{"formula": "V Σ5(310) grain boundary co-doped with B and Be", "xc": "Our DFT code (PBE)", "interfacial energy of the grain boundary [J m⁻²]": -0.957, "energy change on solute segregation [eV per solute]": -1.86, "Rice–Wang embrittling potency [eV per solute]": -0.967}
{"formula": "Al Σ5(210) grain boundary co-doped with Cu and Ge", "xc": "Our DFT code (PBE)", "interfacial energy of the grain boundary [J m⁻²]": 0.158, "energy change on solute segregation [eV per solute]": -0.412, "grain boundary expansion [Å]": 1.14}
{"formula": "Ta Σ5(310) with two B", "xc": "PBE", "interfacial energy of the grain boundary [J m⁻²]": -1.09, "segregation energy of the most weakly bound solute [eV]": -2.74, "grain boundary expansion [Å]": 0.410}
{"formula": "vanadium Σ5(210) tilt boundary with zirconium as a segregated impurity", "xc": "Our DFT code (PBE)", "interfacial energy of the grain boundary [J m⁻²]": 0.526, "energy change on solute segregation [eV per solute]": -0.815, "Rice–Wang embrittling potency [eV per solute]": 0.404, "segregation energy of the most weakly bound solute [eV]": -0.815}
{"formula": "Mo Σ5(310) grain boundary co-doped with B and C", "xc": "VASP (PBEsol)", "interfacial energy of the grain boundary [J m⁻²]": -1.78, "Rice–Wang embrittling potency [eV per solute]": -0.626, "grain boundary expansion [Å]": 0.461}
{"formula": "Σ11(113) GB in Al with two segregated C atoms", "xc": "VASP (PBEsol)", "interfacial energy of the grain boundary [J m⁻²]": -0.221, "energy change on solute segregation [eV per solute]": -0.472, "grain boundary expansion [Å]": 0.296}
{"formula": "iridium Σ5(310) tilt boundary with yttrium as a segregated impurity", "xc": "Our DFT code (PBE)", "interfacial energy of the grain boundary [J m⁻²]": -0.367, "energy change on solute segregation [eV per solute]": -2.84, "Rice–Wang embrittling potency [eV per solute]": -0.069, "segregation energy of the most weakly bound solute [eV]": -2.84}
{"formula": "Ti Σ7(21-30) GB + 2Be", "xc": "VASP (PBEsol)", "interfacial energy of the grain boundary [J m⁻²]": 0.149, "W_sep [J m⁻²]": 3.96, "energy change on solute segregation [eV per solute]": -0.440}
{"formula": "Rh Σ5(310) grain boundary co-doped with Hf and Zr", "xc": "Our DFT code (PBE)", "interfacial energy of the grain boundary [J m⁻²]": 0.461, "energy change on solute segregation [eV per solute]": -0.665, "Rice–Wang embrittling potency [eV per solute]": -0.263}
{"formula": "Mo Σ5(310) with two B", "xc": "Our DFT code (PBE)", "interfacial energy of the grain boundary [J m⁻²]": -1.88, "W_sep [J m⁻²]": 5.45, "Rice–Wang embrittling potency [eV per solute]": -0.867}
{"formula": "Fe Σ3(112) with two Zr", "xc": "Our DFT code (PBE)", "interfacial energy of the grain boundary [J m⁻²]": -0.447, "energy change on solute segregation [eV per solute]": -0.582, "grain boundary expansion [Å]": 2.27}
{"formula": "Al Σ11(113) grain boundary co-doped with Pt and Y", "xc": "PBE", "interfacial energy of the grain boundary [J m⁻²]": -0.128, "W_sep [J m⁻²]": 1.77, "energy change on solute segregation [eV per solute]": -0.392, "segregation energy of the most weakly bound solute [eV]": -0.395}
{"formula": "nickel Σ5(310) tilt boundary with bismuth as a segregated impurity", "xc": "PBE", "interfacial energy of the grain boundary [J m⁻²]": -0.117, "energy change on solute segregation [eV per solute]": -1.70, "Rice–Wang embrittling potency [eV per solute]": 1.78, "segregation energy of the most weakly bound solute [eV]": -1.70}
{"formula": "Al Σ11(113) grain boundary co-doped with Au and Co", "xc": "Our DFT code (PBE)", "interfacial energy of the grain boundary [J m⁻²]": 0.007, "W_sep [J m⁻²]": 1.62, "grain boundary expansion [Å]": 0.767}
{"formula": "nickel Σ5(310) tilt boundary with chlorine as a segregated impurity", "xc": "Our DFT code (PBE)", "interfacial energy of the grain boundary [J m⁻²]": -0.261, "energy change on solute segregation [eV per solute]": -1.88, "Rice–Wang embrittling potency [eV per solute]": 2.85, "segregation energy of the most weakly bound solute [eV]": -1.88}
{"formula": "gold Σ = 11 (113) coincidence-site-lattice boundary containing sodium", "xc": "Our DFT code (PBE)", "interfacial energy of the grain boundary [J m⁻²]": 0.062, "W_sep [J m⁻²]": 1.50, "segregation energy of the most weakly bound solute [eV]": -0.075, "grain boundary expansion [Å]": 0.551}
{"formula": "palladium Σ5(310) tilt boundary with bismuth as a segregated impurity", "xc": "VASP (PBEsol)", "interfacial energy of the grain boundary [J m⁻²]": 0.693, "energy change on solute segregation [eV per solute]": -0.579, "segregation energy of the most weakly bound solute [eV]": -0.579}
{"formula": "palladium Σ5(310) tilt boundary with sulfur as a segregated impurity", "xc": "VASP (PBEsol)", "interfacial energy of the grain boundary [J m⁻²]": 0.040, "energy change on solute segregation [eV per solute]": -1.55, "segregation energy of the most weakly bound solute [eV]": -1.55, "grain boundary expansion [Å]": 0.750}
{"formula": "V Σ5(310) with two C", "xc": "VASP (PBEsol)", "interfacial energy of the grain boundary [J m⁻²]": -0.998, "energy change on solute segregation [eV per solute]": -1.82, "Rice–Wang embrittling potency [eV per solute]": -1.26}
{"formula": "Al Σ5(310) grain boundary co-doped with Ca and H", "xc": "Our DFT code (PBE)", "interfacial energy of the grain boundary [J m⁻²]": -0.712, "energy change on solute segregation [eV per solute]": -0.965, "grain boundary expansion [Å]": 1.43}